Simulation summary

According to DFT (PBE), MgZnSSe in R3m has a Voigt–Reuss–Hill shear modulus of 22.38 GPa, a polycrystalline Young's modulus (Hill) of 59.24 GPa, a stiffness matrix element C11 of 94.24 GPa, a stiffness matrix element C12 of 41.43 GPa and a stiffness matrix element C13 of 33.84 GPa.
At the PET-OMat-S (machine-learned potential) level, Li2Y in Fd-3m shows a Voigt–Reuss–Hill shear modulus of 7.50 GPa, a polycrystalline Young's modulus (Hill) of 20.18 GPa, a stiffness matrix element C11 of 30.03 GPa, a stiffness matrix element C12 of 17.59 GPa, a stiffness matrix element C44 of 8.50 GPa and a νH of 0.345.
According to PET-OMat-S (machine-learned potential), SnSi3CGe3 in Amm2 has a Voigt–Reuss–Hill shear modulus of 24.21 GPa and a polycrystalline Young's modulus (Hill) of 64.87 GPa.
According to PET-OMat-S (machine-learned potential), TiWCS in P-6m2 has a Voigt–Reuss–Hill shear modulus of 89.73 GPa, a polycrystalline Young's modulus (Hill) of 233.1 GPa, a stiffness matrix element C11 of 322.1 GPa, a stiffness matrix element C12 of 106.2 GPa, a stiffness matrix element C13 of 132.7 GPa and a stiffness matrix element C33 of 354.9 GPa.
At the DFT (PBEsol) level, double hexagonal close-packed Mg (initial symmetry P63/mmc) shows a Voigt–Reuss–Hill shear modulus of 18.93 GPa, a polycrystalline Young's modulus (Hill) of 48.58 GPa, a stiffness matrix element C11 of 62.86 GPa, a stiffness matrix element C12 of 25.97 GPa, a stiffness matrix element C13 of 22.04 GPa and a stiffness matrix element C33 of 71.00 GPa. In experiments on Mg (hcp, P63/mmc), the shear modulus is 16.5 GPa and the Young's modulus is 44.8 GPa.
At the DFT (PBEsol) level, zinc-blende BeS in F-43m shows a Voigt–Reuss–Hill shear modulus of 66.08 GPa, a polycrystalline Young's modulus (Hill) of 161.5 GPa, a stiffness matrix element C11 of 159.8 GPa, a stiffness matrix element C12 of 65.48 GPa and a stiffness matrix element C44 of 82.81 GPa.
According to PET-OMAD-S (machine-learned potential), PbCdSe2 in P4/mmm has a Voigt–Reuss–Hill shear modulus of 25.24 GPa, a polycrystalline Young's modulus (Hill) of 65.80 GPa, a stiffness matrix element C11 of 89.03 GPa, a stiffness matrix element C12 of 56.47 GPa, a stiffness matrix element C13 of 22.59 GPa and a stiffness matrix element C33 of 121.0 GPa.
At the GFN1-xTB (tight binding) level, InGaAlP3 in P3m1 shows a Voigt–Reuss–Hill shear modulus of 33.07 GPa, a polycrystalline Young's modulus (Hill) of 85.90 GPa, a stiffness matrix element C11 of 119.1 GPa, a stiffness matrix element C12 of 48.60 GPa, a stiffness matrix element C13 of 42.39 GPa and a stiffness matrix element C33 of 135.7 GPa.
At the DFT (PBEsol) level, ZrSn3Se8 in R-3m shows a Voigt–Reuss–Hill shear modulus of 16.62 GPa, a polycrystalline Young's modulus (Hill) of 42.48 GPa, a stiffness matrix element C11 of 56.40 GPa, a stiffness matrix element C12 of 20.12 GPa, a stiffness matrix element C13 of 19.21 GPa and a stiffness matrix element C33 of 57.19 GPa.
At the MACE-MPA-0 (machine-learned potential) level, KCo2Al9 in P6/mmm shows a Voigt–Reuss–Hill shear modulus of 44.46 GPa, a polycrystalline Young's modulus (Hill) of 110.4 GPa, a stiffness matrix element C11 of 121.3 GPa, a stiffness matrix element C12 of 50.32 GPa, a stiffness matrix element C13 of 42.77 GPa and a stiffness matrix element C33 of 127.1 GPa.
According to PET-OMAD-S (machine-learned potential), B2 RuTa in Pm-3m (remark: doubtful: the cell is unstable against strain in DFT) has a Voigt–Reuss–Hill shear modulus of 31.58 GPa, a polycrystalline Young's modulus (Hill) of 91.05 GPa, a stiffness matrix element C11 of 265.3 GPa, a stiffness matrix element C12 of 257.4 GPa, a stiffness matrix element C44 of 87.31 GPa and a νH of 0.442. When RuTa (L1_0, P4/mmm) is measured, the Young's modulus is 250 GPa.
At the PET-OMat-S+D3(BJ) (machine-learned potential) level, BiAgSeTe in R3m shows a Voigt–Reuss–Hill shear modulus of 21.12 GPa, a polycrystalline Young's modulus (Hill) of 56.48 GPa, a stiffness matrix element C11 of 91.65 GPa, a stiffness matrix element C12 of 43.44 GPa, a stiffness matrix element C13 of 45.91 GPa and a stiffness matrix element C33 of 69.64 GPa.